compound & space group & case & functional & result \\
\hline
C$_{10}$H$_{8}$CdCl$_{2}$N$_{2}$ & Pban & (0 1 0) surface, 2 H termination above 2 H and Cl & r2SCAN+rVV10 & outer atoms move out from slab middle (H) -0.01 Å \\
CaZrGeO$_{5}$ & P$\bar{1}$ & $\mathrm{F_{O}}$, lattice site 2i, frac. coords [0.28, 0.37, 0.6] & HSE06 & transition level above valence band (+1/-1) 3.99 eV; transition level below conduction band (+1/-1) 1.68 eV \\